Simulation summary

formula; method; oxygen-silicon distance in the activated complex (bond being broken) [Å]; absolute value of the transition-state imaginary frequency, frozen slab [cm^-1]; q_ads(TS), net Bader charge [e]; ZPE correction to Ea,fwd [eV]
SiCl2OCH3* → CH3O* + SiCl2* on the Si-terminated HfSi(210) surface (b < c < a); rev-vdW-DF2; 2.66; 137; -0.95; -0.04